gas-phase dissociative electron attachment e⁻ + Ru(CO)3(CNMe) → Ru(CO)3⁻ + CNMe, CNMe: methyl isocyanide
functional: ωB97M-V//ωB97X-D3(BJ)
remark: not checked against measurements
thermochemical threshold energy at 0 K: 0.30 eV

monoclinic ZrO₂ (P2₁/c), substitutional Cl on the O site, ground-state structure at each charge state q
functional: DFT (r2SCAN)
remark: not checked against measurements
relaxation volume (charge -1, Fermi level at the valence band top): 6.9 Å³
relaxation volume (charge -1, Fermi level at the conduction band bottom): 6.8 Å³
slope of the formation energy with tensile biaxial strain in the (001) plane (charge -1, Fermi level at the valence band top): -279 meV/%
slope of the formation energy with tensile strain under uniaxial stress along [100] (charge -1, Fermi level at the valence band top): -60 meV/%

AlN(10-10), with one OH on each top Al and one H on each top N, reaction O-H* + HfCl4 → O-HfCl3* + HCl (first ligand exchange), 0.93 nm² cell
functional: r2SCAN+rVV10
remark: not checked against measurements; other bonds change too
reaction energy (from the separated reactants to the separated products): -1.10 eV

bcc-Mo(110)/W₂B/bcc-Mo(110) with a roughly 10 Å melt-quenched W₂B layer, lowest-energy of 3 small samples, layers listed bottom to top, close-packed rows parallel
functional: r2SCAN + Landauer transport
remark: this method missed its lab check on sharp joins of pure metals; a learned potential made the glass
specific resistance: 2.31 fΩ m²
mean electron reflection probability: 72.8 %
Landauer conductance per area: 0.3149 ×10¹⁵ S/m²

cyclo[CH(SiCl₃)CHCHCHCH]* -> cyclo[CH(SiCl₂)CHCHCHCH]* + Cl* on Si-terminated NbSi₂(10-12)
functional: rev-vdW-DF2
remark: this method missed its lab check; the surface itself rearranges
activation barrier from the adsorbed reactant: 1.36 eV
energy of the transition state relative to the gas-phase reactant: -0.03 eV

InGaZnO₄ in a low-density amorphous state at 5.53 g/cm³, In atom (neighbours O at 2.01, 2.14 and 2.23 Å; nearest metal Zn at 2.61 Å; 2.96 Å from the defect) with the most spin in its sphere at an O vacancy holding one H (charge 0; as H on metal; the missing O was bonded to 3 In and 1 Ga; nearest metals Ga at 1.9 Å, In at 2.6 Å, In at 2.6 Å, In at 3.2 Å and Ga at 3.2 Å)
functional: HSE06 on r2SCAN geometries
remark: not checked against measurements; a learned potential made the glass; this method's Ga and In couplings were 30 to 70% too small in two measured radicals; the isotropic part lacks core polarization; this form is never the stable one in HSE06
isotropic ¹¹⁵In hyperfine coupling: 4843 MHz
principal ¹¹⁵In hyperfine value (smallest in size): 4736 MHz
principal ¹¹⁵In hyperfine value (middle in size): 4741 MHz
principal ¹¹⁵In hyperfine value (largest in size): 5052 MHz

bond scission of adsorbed CFO that gives CO* and F* on rhodium (111)
functional: r2SCAN+rVV10//rev-vdW-DF2
remark: the same calculation in rev-vdW-DF2 missed its lab check; the saddle is mainly another motion than the bond's breaking; the slab's lower magnetic state isn't used
activation barrier from the adsorbed reactant: 0.33 eV

monoclinic P21/c ZrO₂ co-doped with Lu (12.5%) and Ta (12.5%) on the cation sublattice, fully relaxed Zr₂₄Lu₄Ta₄O₆₄ supercell, one special quasi-random structure
functional: hybrid DFT (HSE06)
remark: not checked against measurements
calculated band gap (counting any defect levels): 5.0 eV

dissociative ionization of gaseous MoFCl₂ into MoCl₂ + F⁺ + 2 e⁻ by electron impact
functional: B2GP-PLYP-D3(BJ)//ωB97X-D3(BJ)
remark: not checked against measurements
thermochemical threshold energy at 0 K: 22.59 eV

Ni diffusion in the fcc Ag matrix, away from grain boundaries
functional: RPBE
remark: the same calculation in r2SCAN missed its lab check
migration barrier of the pair of substitutional Ni and a vacancy on Ag sites: 0.82 eV
migration barrier of the Ni interstitial or interstitialcy: 0.45 eV

amorphous 2:2:1 indium-gallium-zinc oxide, In atom (bonded to 6 O; 3.70 Å from the defect) at interstitial H (charge -1; as a hydroxyl; nearest metals Ga at 2.4 Å, Zn at 2.4 Å, Ga at 2.6 Å, In at 2.8 Å and Zn at 2.9 Å)
functional: DFT (r2SCAN)
remark: not checked against measurements; a learned potential made the glass; it may ionize in a larger cell; metals trap two of the electrons, and in HSE06 such forms are almost never as stable as charge +1; without the cell's charged background, about 0.2 eV higher per unit of positive charge; with the core hole its sign may differ
initial-state In 1s binding-energy shift (relative to its element's mean in the defect-free film): 0.79 eV
initial-state In 1s binding-energy shift (relative to the same atom without the defect): 0.28 eV

clean Au(111), ordered monolayer of the thiol C11H24S (R-SH → RS* + ½ H2, R = undecyl), 5.49 × 10¹⁴ molecules/cm², 2 per cell
functional: BEEF-vdW on rev-vdW-DF2 geometries
remark: not checked against measurements; without the metal adatoms that real thiolates bind; without the herringbone reconstruction
reaction energy per molecule (from the uncoated surface and the gas, negative if favourable): -0.41 eV

gas-phase dissociation TaCl4(OEt)⁻ → TaCl4⁻ + OEt
functional: ωB97M-V//ωB97X-D3(BJ)
remark: not checked against measurements; a ground state's spin is unsure; a structure keeps a stray imaginary mode
dissociation energy at 0 K: 4.30 eV

SnMo₆Se₈ (R-3), after r2SCAN structural relaxation
functional: r2SCAN + Boltzmann transport with a constant mean free path
remark: not checked against measurements
transverse orbital magnetoresistance Δρ/ρ (averaged over three axes, with field times mean free path at 100 T nm): 2.4 %
transverse orbital magnetoresistance Δρ/ρ (averaged over three axes, with field times mean free path at 1000 T nm): 73 %
longitudinal orbital magnetoresistance Δρ/ρ (averaged over three axes, with field times mean free path at 100 T nm): 1.1 %
longitudinal orbital magnetoresistance Δρ/ρ (averaged over three axes, with field times mean free path at 1000 T nm): 19 %

Ge, vanadium interstitial, minimum-energy geometry along the jump path
functional: DFT (r2SCAN)
remark: this method missed its lab check
relaxation volume (charge +2, Fermi level at the valence band top): 14.4 Å³
relaxation volume (charge +2, Fermi level at the conduction band bottom): 29.3 Å³

wurtzite GaN with 8.33% Li and 16.7% Hf on the cation sublattice, fully relaxed Ga₃₆Hf₈Li₄N₄₈ supercell, one special quasi-random structure
functional: r2SCAN+rVV10
mean Born effective charge of N (perpendicular to c): -2.69 e
mean Born effective charge of N (along c): -2.87 e

CH₂ on Ru(0001) bearing a (2×2) quarter layer of O at hcp sites, adsorbed as the whole molecule, 0.99 per square nanometre
functional: rev-vdW-DF2
shortest bond from adsorbate C to surface Ru: 2.04 Å

third intermediate in the aqueous cleavage of the Si-N bond of Si(NH2)3-N(SiH3)2 (a cluster model of silicon nitride) by H3PO4 with H3O⁺, 3 further explicit waters, etchant at 1 mol/L, its parts already together, associative path; at this point: adduct
functional: ωB97M-V/SMD//B3LYP-D4
Si-N Wiberg bond order (bond to the leaving group): 0.66
intrinsic atomic orbital charge on the central Si: 1.70 e
intrinsic atomic orbital charge on the leaving N: -1.33 e

intermediate in the aqueous cleavage of the Si-Si bond of SiH2(OH)-SiH2CH3 (a cluster model of carbon-doped silicon) by HF2⁻, 3 further explicit waters, etchant at 1 mol/L, associative path; at this point: adduct
functional: B3LYP-D4/C-PCM
Si-Si distance (bond to the leaving group): 2.352 Å
Si-F distance (new bond): 1.860 Å
angle between the new bond and the bond to the leaving group: 91 degrees

amorphous 4:1:1 indium-gallium-zinc oxide, O atom (bonded to 3 In and 1 Ga; to 2 In and 1 Ga without the defect; 3.05 Å from the defect) at an O vacancy holding one H (charge -1; as H on metal; the missing O was bonded to 4 In; nearest metals In at 1.8 Å, In at 2.0 Å, In at 2.6 Å, In at 2.8 Å and In at 3.4 Å)
functional: HSE06 on r2SCAN geometries
remark: such values missed their lab check; a learned potential made the glass; it may ionize in a larger cell; metals trap two of the electrons, and in HSE06 such forms are almost never as stable as charge +1
quadrupole coupling C_Q of ¹⁷O: 3.26 MHz

Ge:Ga (Fd-3m, 3.12 at.% substitutional, N_Ga = 1.4×10²¹ cm⁻³), periodic charge-neutral doping, pristine r2SCAN lattice constants, SOC not included, using the L-valley conduction band edge
functional: DFT (r2SCAN)
remark: not checked against measurements
shift of the valence band edge on doping (aligned at the host's cores): 0.149 eV
spectral weight kept by the valence band edge: 97 %
share of the valence band edge on Ga: 4.1 %
shift of the conduction band edge on doping (aligned at the host's cores): 0.120 eV
spectral weight kept by the conduction band edge: 97 %
share of the conduction band edge on Ga: 2.2 %

the gas-phase dissociative electron attachment e⁻ + SeF6 → SeF5 + F⁻
functional: B2GP-PLYP-D3(BJ)//ωB97X-D3(BJ)
remark: not checked against measurements
thermochemical threshold energy at 0 K: 0.29 eV

interstitial Na in amorphous Al₃O₃N, charge state +1, averaged over cells
functional: DFT (r2SCAN)
remark: a learned potential made the glass
Bader charge of Na (at the start of migration): 0.85 e
net spin moment (at the start of migration): 0 μB
distance from Na to its nearest atom (at the start of migration): 2.17 Å
strain energy of the glass (at the start of migration): 0.28 eV

Si-O bond cleavage in SiF₃-OH by H₃PO₄ in aqueous solution, 3 additional explicit H₂O, etchant at 1 mol L⁻¹, associative reaction path
functional: r2SCAN-D4/SMD//B3LYP-D4
remark: this method missed its lab check; the vibrations don't confirm a saddle
Gibbs energy of the first transition state relative to the separated reactants (Si-O forms, 25 °C): 21.6 kJ/mol

gas-phase unimolecular decomposition of the Co(SiH₃)(CO)₄ cation to the Co(SiH₃)(CO)₃ cation and neutral CO
functional: ωB97M-V//ωB97X-D3(BJ)
remark: not checked against measurements; far from the other functionals; the double hybrid and the other functionals disagree
dissociation energy at 0 K: 0.89 eV

the gas-phase dissociative ionization e⁻ + HNsBu2 → NsBu2⁺ (rearranged) + H + 2 e⁻, parent molecule: di-sec-butylamine
functional: r2SCAN-D4//ωB97X-D3(BJ)
thermochemical threshold energy at 0 K: 8.30 eV

the reaction NiCp(NO)* → Ni(Cp)* + NO* on Si-terminated NiSi2(111)
functional: r2SCAN+rVV10//rev-vdW-DF2
remark: this method puts whole depositions too far uphill; the surface itself rearranges
reaction energy (each species adsorbed separately): -0.25 eV

polar Pca2₁ phase of Hf₀.₅Zr₀.₅O₂ with 6.25 cat.% Ti, film orientation (111), biaxial strain 0%, one Hf₁₅Zr₁₅Ti₂O₆₄ SQS, switching path: uniform, polar ↔ spacer layer swap
functional: DFT-PBEsol
remark: not checked against measurements
energy of the reversed state relative to the start, with the dopants left in place: -0.1 meV per formula unit
spontaneous polarization (half the charge switched along c): 54.3 μC/cm²

a parallel bilayer of WS2 sliding from AbA BcB to AbA CaC stacking, sites lettered from the bottom, anions in capitals
functional: optB86b-vdW
remark: not checked against measurements; sensitive to the choice of valence shells
interlayer binding energy: 24.77 meV/Å²
sliding barrier: 14.55 meV per unit cell
sliding barrier per area: 1.674 meV/Å²
peak interlayer shear stress: 463 MPa

amorphous Si₃N₄ surface with 4.3 NH₂ nm⁻² and 4.3 NH nm⁻², reaction [C4H7O2]* + MoO2Cl2 → Cl* + [C4H7O2]MoO2Cl at a full inhibitor layer of butanoic acid (bound by nPrCOOH + NH2* → C4H7O2* + NH3; 4.3 per nm²), 1.16 nm² slab cell, gas phase at 10 Pa
functional: transition-state theory on optB88-vdW//r2SCAN+rVV10
remark: not checked against measurements; a higher saddle may lie on the way; from a constrained structure, not a true saddle; its edge-sharing tetrahedra may be unusually reactive; one patch of a glass that a learned potential made; other bonds change too; the slab has a lower form; the true top may be higher; with estimated vibrations
log10 of the net rate per site in s⁻¹, ignoring competing reactions (250 °C): -23.3
log10 of the net rate per site in s⁻¹, ignoring competing reactions (400 °C): -18.2
log10 of the net rate per site in s⁻¹, ignoring competing reactions (550 °C): -14.9

NO adsorbed on Si(100)-(2×1), with one OH and one H on each dimer, and every OH on the same side of the row, coverage 0.85 per nm², reacted: its N on 2 Si, its O on 1 Si, inserted into a surface bond, and in the surface 2 Si-Si bonds opened
functional: r2SCAN+rVV10
remark: not checked against measurements; other products may be lower
reactive adsorption energy from the gas (negative if exothermic): -1.84 eV

clean W(110), Mo(CO)6 adsorbed on a full inhibitor layer of N,N-dimethylaniline (bound by PhNMe2 → C8H10N* + ½ H2; 2.0 per nm²), less one molecule per cell,, 1.48 nm² slab cell, gas phase at 10 Pa
functional: transition-state theory on rev-vdW-DF2//r2SCAN+rVV10
remark: not checked against measurements; the adsorbed molecule has taken so much charge that it has all but reacted; with estimated vibrations
log10 of the equilibrium fractional coverage by the intact molecule, ignoring reactions (250 °C): 0.0